reaction Ru(chd)(CO)3* → Ru(CO)3* + chd* on Ru(10-11), chd: 1,3-cyclohexadiene / harmonic transition-state theory on rev-vdW-DF2 (remark: this method missed its lab check on barriers; the saddle has no imaginary mode on a rigid slab; the barrier may be too low, as DFT didn't follow the whole path; an earlier saddle may be higher) / log10 of the forward rate coefficient in s⁻¹ at 200 °C 9.7 / log10 of the forward rate coefficient in s⁻¹ at 300 °C 10.2 / log10 of the forward rate coefficient in s⁻¹ at 400 °C 10.6 / log10 of the probability of reaction per surface impingement from the gas at 300 °C 0.0
the reaction cyclo[CCHCH2CHCHCH]* → cyclo[CCHCHCHCHCH]* + H* on Co(0001) / harmonic transition-state theory on r2SCAN+rVV10//rev-vdW-DF2 (remark: the same calculation in rev-vdW-DF2 missed its lab check on barriers) / log10 of the forward rate coefficient in s⁻¹ at 200 °C 8.4 / log10 of the forward rate coefficient in s⁻¹ at 300 °C 9.3 / log10 of the forward rate coefficient in s⁻¹ at 400 °C 9.9 / log10 k_b (s⁻¹ per site, unit coverages) at 300 °C 2.5
CNH2(a) → CNH(a) + H(a) on the Si-terminated (112) face of the tetragonal polymorph of WSi2 / harmonic transition-state theory on rev-vdW-DF2 (remark: this method missed its lab check on barriers; the surface itself rearranges) / log10 of the forward rate coefficient in s⁻¹ at 200 °C 3.7 / log10 of the forward rate coefficient in s⁻¹ at 300 °C 5.3 / log10 of the forward rate coefficient in s⁻¹ at 400 °C 6.5 / log10 k_b (s⁻¹ per site, unit coverages) at 300 °C 3.0
bond cleavage in CH3OH* yielding CH3* and OH* on a hexagonal MoSi2(10-11) surface terminated by Si atoms / harmonic transition-state theory on r2SCAN+rVV10//rev-vdW-DF2 (remark: the same calculation in rev-vdW-DF2 missed its lab check on barriers; a structure isn't fully relaxed) / log10 of the forward rate coefficient in s⁻¹ at 200 °C 6.9 / log10 of the forward rate coefficient in s⁻¹ at 300 °C 8.2 / log10 of the forward rate coefficient in s⁻¹ at 400 °C 9.1 / log10 k_b (s⁻¹ per site, unit coverages) at 300 °C -9.6 / log10 of the probability of reaction per surface impingement from the gas at 300 °C -2.3
reaction MeCpH* → (MeCp)* + H* on Rh(111), MeCpH: 1-methylcyclopentadiene / harmonic transition-state theory on optB88-vdW//rev-vdW-DF2 (remark: the same calculation in rev-vdW-DF2 missed its lab check on barriers) / log10 of the forward rate coefficient in s⁻¹ at 200 °C 9.6 / log10 of the forward rate coefficient in s⁻¹ at 300 °C 10.3 / log10 of the forward rate coefficient in s⁻¹ at 400 °C 10.7 / log10 k_b (s⁻¹ per site, unit coverages) at 300 °C 4.9 / log10 of the probability of reaction per surface impingement from the gas at 300 °C 0.0
IrCl3* + Zn* → IrCl2* + ZnCl* step on the (111) surface of Ir / harmonic transition-state theory on RPBE//rev-vdW-DF2 (remark: the saddle is only one stage's, and another may be higher; DFT didn't follow the whole path) / 200 °C forward rate constant per site at unit coverages, log10(k/s⁻¹) 11.3 / 300 °C forward rate constant per site at unit coverages, log10(k/s⁻¹) 11.5 / 400 °C forward rate constant per site at unit coverages, log10(k/s⁻¹) 11.7
CH3CH(CH3)NCHCHNC(CH3)CH3* → CH3CH(CH3)NCHCHNC(CH2)CH3* + H* on Al/Co-terminated CoAl(110) / harmonic transition-state theory on optB88-vdW//rev-vdW-DF2 (remark: the same calculation in rev-vdW-DF2 missed its lab check on barriers; the program warned about an electronic state) / log10 of the forward rate coefficient in s⁻¹ at 200 °C 7.0 / log10 of the forward rate coefficient in s⁻¹ at 300 °C 8.2 / log10 of the forward rate coefficient in s⁻¹ at 400 °C 9.0 / log10 k_b (s⁻¹ per site, unit coverages) at 300 °C 1.6
elementary step *WOF4 + *BH2 → *WOF3 + *BH2F on the W(110) surface / harmonic transition-state theory on optB88-vdW//rev-vdW-DF2 (remark: the same calculation in rev-vdW-DF2 missed its lab check on barriers) / 200 °C forward rate constant per site at unit coverages, log10(k/s⁻¹) 4.2 / 300 °C forward rate constant per site at unit coverages, log10(k/s⁻¹) 5.7 / 400 °C forward rate constant per site at unit coverages, log10(k/s⁻¹) 6.7 / log10 k_b (s⁻¹ per site, unit coverages) at 300 °C 1.4
Mo(C2H4)Br3* dissociation into MoBr3* and C2H4* on Mo(110) / harmonic transition-state theory on rev-vdW-DF2 (remark: this method missed its lab check on barriers; a lower path, on which other bonds change too, may exist; a reactant or product has no intact minimum; further bonds break past the saddle) / log10 of the forward rate coefficient in s⁻¹ at 200 °C 3.3 / log10 of the forward rate coefficient in s⁻¹ at 300 °C 4.9 / log10 of the forward rate coefficient in s⁻¹ at 400 °C 6.0
dissociation of adsorbed CHOH into adsorbed CH and OH on Ni/Si-terminated NiSi(010) (lattice parameters b < a < c) / harmonic transition-state theory on r2SCAN+rVV10//rev-vdW-DF2 (remark: the same calculation in rev-vdW-DF2 missed its lab check on barriers) / log10 of the forward rate coefficient in s⁻¹ at 200 °C 10.5 / log10 of the forward rate coefficient in s⁻¹ at 300 °C 11.0 / log10 of the forward rate coefficient in s⁻¹ at 400 °C 11.3 / log10 k_b (s⁻¹ per site, unit coverages) at 300 °C -3.8
SiF4(ads) → SiF3(ads) + F(ads) on Si-terminated PtSi(011) (axes b < a < c) / harmonic transition-state theory on optB88-vdW//rev-vdW-DF2 (remark: the same calculation in rev-vdW-DF2 missed its lab check on barriers) / log10 of the forward rate coefficient in s⁻¹ at 200 °C 3.0 / log10 of the forward rate coefficient in s⁻¹ at 300 °C 4.5 / log10 of the forward rate coefficient in s⁻¹ at 400 °C 5.5 / log10 k_b (s⁻¹ per site, unit coverages) at 300 °C -4.3 / log10 of the probability of reaction per surface impingement from the gas at 300 °C -8.0
reaction Al(acac)(CH3)2* → Al(acac)(CH3)* + CH3* on Al/Sc-terminated Al3Sc(111), acac: acetylacetonate / harmonic transition-state theory on RPBE//rev-vdW-DF2 (remark: the reactant is unbound in this method, so this means little) / log10 of the forward rate coefficient in s⁻¹ at 200 °C 5.7 / log10 of the forward rate coefficient in s⁻¹ at 300 °C 7.2 / log10 of the forward rate coefficient in s⁻¹ at 400 °C 8.2
Ta(NH2)F_ads → Ta(HF)(NH)_ads on TaN(10-11) (ε phase, N surface termination) / harmonic transition-state theory on r2SCAN+rVV10//rev-vdW-DF2 (remark: the same calculation in rev-vdW-DF2 missed its lab check on barriers) / log10 of the forward rate coefficient in s⁻¹ at 200 °C -13.2 / log10 of the forward rate coefficient in s⁻¹ at 300 °C -8.4 / log10 of the forward rate coefficient in s⁻¹ at 400 °C -5.1 / lg(k_rev/s⁻¹) at 300 °C 10.5
CH2* + O* → CH* + OH* step on the (111) surface of Cu / harmonic transition-state theory on optB88-vdW//rev-vdW-DF2 (remark: the same calculation in rev-vdW-DF2 missed its lab check on barriers) / 200 °C forward rate constant per site at unit coverages, log10(k/s⁻¹) 2.8 / 300 °C forward rate constant per site at unit coverages, log10(k/s⁻¹) 4.5 / 400 °C forward rate constant per site at unit coverages, log10(k/s⁻¹) 5.8 / log10 k_b (s⁻¹ per site, unit coverages) at 300 °C 3.7
cleavage of chlorine from surface-bound SiBr2Cl2, with SiBr2Cl and Cl both staying adsorbed, on Mo5Si3(110) terminated by silicon / harmonic transition-state theory on RPBE//rev-vdW-DF2 (remark: the reactant is unbound in this method, so this means little) / log10 of the forward rate coefficient in s⁻¹ at 200 °C 4.5 / log10 of the forward rate coefficient in s⁻¹ at 300 °C 5.9 / log10 of the forward rate coefficient in s⁻¹ at 400 °C 6.9
the reaction COH* → OH* + C* on Al-terminated γ-TiAl(110) / harmonic transition-state theory on r2SCAN+rVV10//rev-vdW-DF2 (remark: the same calculation in rev-vdW-DF2 missed its lab check on barriers; the slab's lower magnetic state isn't used) / log10 of the forward rate coefficient in s⁻¹ at 200 °C 12.1 / log10 of the forward rate coefficient in s⁻¹ at 300 °C 12.2 / log10 of the forward rate coefficient in s⁻¹ at 400 °C 12.3 / log10 k_b (s⁻¹ per site, unit coverages) at 300 °C -2.4
cleavage of chlorine from surface-bound SiCl2I, with SiClI and Cl both staying adsorbed, on NbSi2(10-12) terminated by silicon / harmonic transition-state theory on r2SCAN+rVV10//rev-vdW-DF2 (remark: the same calculation in rev-vdW-DF2 missed its lab check on barriers) / log10 of the forward rate coefficient in s⁻¹ at 200 °C 9.0 / log10 of the forward rate coefficient in s⁻¹ at 300 °C 9.7 / log10 of the forward rate coefficient in s⁻¹ at 400 °C 10.1 / log10 k_b (s⁻¹ per site, unit coverages) at 300 °C 6.2
the reaction Ni(cyclo[C(CHCH3)CHCHCHCH])* → Ni* + cyclo[C(CHCH3)CHCHCHCH]* on Al/Ni-terminated NiAl(110) precovered with 2.1 I per nm², 0.94 nm² cell / harmonic transition-state theory on optB88-vdW//rev-vdW-DF2 (remark: the same calculation in rev-vdW-DF2 missed its lab check on clean surfaces' barriers; only an estimate, as no saddle converged) / log10 of the forward rate coefficient in s⁻¹ at 200 °C -5.7 / log10 of the forward rate coefficient in s⁻¹ at 300 °C -2.5 / log10 of the forward rate coefficient in s⁻¹ at 400 °C -0.3 / log10 k_b (s⁻¹ per site, unit coverages) at 300 °C 4.0
the reaction Ir(EtCp)* + H* → Ir* + EtCpH* on Si-terminated IrSi(011) (axes b < a < c), EtCpH: 1-ethylcyclopentadiene / harmonic transition-state theory on RPBE//rev-vdW-DF2 (remark: the saddle is only one stage's, and another may be higher; a much lower path may exist; DFT didn't follow the whole path) / 200 °C forward rate constant per site at unit coverages, log10(k/s⁻¹) -17.5 / 300 °C forward rate constant per site at unit coverages, log10(k/s⁻¹) -12.3 / 400 °C forward rate constant per site at unit coverages, log10(k/s⁻¹) -8.7 / log10 k_b (s⁻¹ per site, unit coverages) at 300 °C 3.1
the reaction Co(CH2CHCH2)(CO)* → Co(CH2CHCH2)* + CO* on Si-terminated CoSi2(111) / harmonic transition-state theory on RPBE//rev-vdW-DF2 / log10 of the forward rate coefficient in s⁻¹ at 200 °C 9.4 / log10 of the forward rate coefficient in s⁻¹ at 300 °C 10.1 / log10 of the forward rate coefficient in s⁻¹ at 400 °C 10.5 / log10 k_b (s⁻¹ per site, unit coverages) at 300 °C 4.0
reaction Ti(CH3CH(CH3)O)2* → Ti(CH3CH(CH3)O)(CH3C(CH3)O)* + H* on N/Ti-terminated TiN(100) / harmonic transition-state theory on RPBE//rev-vdW-DF2 (remark: the barrier may be too low, as DFT didn't follow the whole path) / log10 of the forward rate coefficient in s⁻¹ at 200 °C -0.6 / log10 of the forward rate coefficient in s⁻¹ at 300 °C 1.7 / log10 of the forward rate coefficient in s⁻¹ at 400 °C 3.3
the reaction Al(C2H5)Br2* → Al(C2H5)Br* + Br* on Al-terminated Al3Ti(110) / harmonic transition-state theory on RPBE//rev-vdW-DF2 / log10 of the forward rate coefficient in s⁻¹ at 200 °C 11.6 / log10 of the forward rate coefficient in s⁻¹ at 300 °C 11.7 / log10 of the forward rate coefficient in s⁻¹ at 400 °C 11.8 / log10 k_b (s⁻¹ per site, unit coverages) at 300 °C 11.3 / log10 of the probability of reaction per surface impingement from the gas at 300 °C 0.0
bond scission of adsorbed Ni(PF3)4 that gives Ni(PF3)3* and PF3* on the Si-terminated (111) surface of NiSi2 / harmonic transition-state theory on rev-vdW-DF2 (remark: this method missed its lab check on barriers; only an estimate, as no saddle converged) / log10 of the forward rate coefficient in s⁻¹ at 200 °C -0.7 / log10 of the forward rate coefficient in s⁻¹ at 300 °C 1.7 / log10 of the forward rate coefficient in s⁻¹ at 400 °C 3.4 / log10 k_b (s⁻¹ per site, unit coverages) at 300 °C -0.4 / log10 of the probability of reaction per surface impingement from the gas at 300 °C -12.1
AlH(N(CH3)3)* → AlH* + N(CH3)3* on Al/Ir-terminated IrAl(110) / harmonic transition-state theory on r2SCAN+rVV10//rev-vdW-DF2 (remark: the same calculation in rev-vdW-DF2 missed its lab check on barriers; a bond is so stretched that an adsorbate may be little more than its pieces; the saddle has no imaginary mode on a rigid slab) / log10 of the forward rate coefficient in s⁻¹ at 200 °C 0.8 / log10 of the forward rate coefficient in s⁻¹ at 300 °C 2.8 / log10 of the forward rate coefficient in s⁻¹ at 400 °C 4.2